Calculated properties

We ran AM05 on rhombohedral Cr2TaHfC4 [R-3m, rhombohedral] and found that its electronic density of states near the Fermi level (within about 0.2 eV) is 0.728 states/eV per atom, its spin polarization near E_F is 43.59 % and its maximum spin magnetic moment on a single atom is 1.369 μB.
We ran DFT-r2SCAN on rhombohedral BiSnInCu3 [R3, rhombohedral] and found that its volume is 19.9 Å³ per atom.
We ran r2SCAN+rVV10 on monoclinic VSnS3Se [Pm, monoclinic] and found that its electronic density of states near the Fermi level (within about 0.2 eV) is 0.359 states/eV per atom, its spin polarization near E_F is 72.95 % and its maximum spin magnetic moment on a single atom is 1.222 μB.
When orthorhombic Al3In4Sb4As3 [Imm2, orthorhombic] is calculated with DFT-HSE06, the conduction-band effective mass is 0.06 mₑ.
When monoclinic TiHf2SiO8 [P2/m, monoclinic] (under 9 GPa pressure) is calculated with DFT-PBEsol, the conduction-band effective mass is 1.19 mₑ.
When hexagonal Ni2Ru3La [P6/mmm, hexagonal] is calculated with DFT-r2SCAN, the density ρ is 9.697 g/cm3, the mean nearest-neighbour (NN) spacing is 2.632 Å, the a-axis length is 5.145 Å, the length of lattice vector c is 4.180 Å and the average Ru-site bond length (8 nearest neighbors) is 2.568 Å.
We ran DFT (LDA) on a sheet of Hg6TeS3Se2 (remark: doubtful) and found that its electron affinity is 5.17 eV.
We ran DFT-HSE06 on trigonal Zn4CdMgSe6 [P3m1, trigonal] and found that its conduction-band effective mass is 0.14 mₑ.